First-principles data

- CdGa2I2Br2 in C2/m: r2SCAN+rVV10 energy above the convex hull 91 meV/atom, atomisation energy per atom 2.47 eV/atom, crystal density 4.87 g/cm^3, formation energy with SOC -0.566 eV/atom